Calculated properties

Q: What does HSE06 hybrid DFT give for monoclinic LaCN2F(110) in #11 (slab thickness = 6.3 Å) (remark: doubtful: the cells may differ in a second way, such as a distortion that only some of them made, so their differences needn't come from the stated change)?
A: The computed direct gap Eg,dir is 4.931 eV.

Q: What does HSE12 give for rhombohedral AgNa4Cl5(11-20) in #166 (slab thickness = 4.0 Å)?
A: The computed direct gap Eg,dir is 4.806 eV.